At the HISS level, near-interface N_O in an a-Al2O3/a-InGa3Zn2O8 stack (a-InGa3Zn2O8 side, 0.2 Å from interface 1, local coordination 1 Al + 1 Ga + 1 Zn) (remark: one site in one model; a metastable level in HSE06; not converged with the cell's size; the same calculation in HSE06 missed its lab check) shows a defect level (+1/0) above E_V of a-InGa3Zn2O8 of 2.67 eV. According to HSE06, oxygen interstitial close to the amorphous HfO2/amorphous InGa3Zn2O8 interface (5.9 Å into the amorphous InGa3Zn2O8 from interface 1, bonded to 1 Ga + 1 O + 1 Zn at charge 0, bonded to 3 Ga at charge -2) (remark: one site in one model; a metastable level; the glass itself may hold the carrier; the defect moves or rebonds away from this site; its depth differs with its charge; this method missed its lab check) has a defect level (0/-1) above E_V of a-InGa3Zn2O8 of 2.34 eV, a trap depth below the conduction band of amorphous InGa3Zn2O8, 0/-1 transition of 0.52 eV, a defect level (0/-1) above E_V of a-HfO2 of 1.96 eV and a trap depth below the conduction band of amorphous HfO2, 0/-1 transition of 3.60 eV.